When Ni₂SnAs(001) [Pmmn] (6.5 Å thin film) is calculated with DFT-LDA, the E_vac − E_F is 4.05 eV.

When NbRu₅Al₄ [P4/mmm] is calculated with PET-OMAD-S (machine-learned potential), the volume per atom is 13.7 Å³ per atom.

We ran r²SCAN+rVV10 on a neutral O vacancy (4-fold site) in CaBi2ZrO6 [R3] (30-atom cell, from the pure elements) and found that its ΔE_f is 4.48 eV.

We ran HSE06 hybrid DFT on ZrCoSi(001) [Pnma] (17.6 Å thin film) (remark: doubtful: it includes the strain energy of another functional's geometry) and found that its surface formation energy is 2.77 J/m^2.

We ran HSE12s on CsYbS₂(11-20) [R-3m] (5.9 Å thin film) (remark: 4f levels left out) and found that its valence band maximum below the vacuum level is 4.38 eV.

We ran DFT-LDA on NiZrGeAs [P4/nmm] and found that its density of states within about 0.4 eV of the Fermi energy is 0.642 states/eV per atom.

We ran r2SCAN meta-GGA on Pt₂Ni₃(110) [I4/mmm] (7.6 Å thin film) and found that its surface formation energy is 2.16 J/m^2.

When NbNi₄(001) [Imma] (6.1 Å thin film) is calculated with HSE06 hybrid DFT, the E_vac − E_F is 4.48 eV.